Computed values

Compound & Theory & Remark & Transition-state energy relative to the separately adsorbed reactants [eV] \\
\hline
Ru(0001) surface reaction H* + AlF* → HF* + Al* & r2SCAN+rVV10//rev-vdW-DF2 & the same calculation in rev-vdW-DF2 missed its lab check; only an estimate, as no saddle converged & 2.63 \\